Computed values

compound; space group; case; functional; volume V from the Hammer–Hansen–Nørskov functional (RPBE) [Å³/atom]; formation energy computed using the RPBE functional [eV per atom]
Sr2Pd2GeP; P-6m2; compare: mixture; RPBE; 24.55; -0.816
Zr2AlC MAX phase; P63/mmc; compare: mixture; RPBE; 17.72; -0.659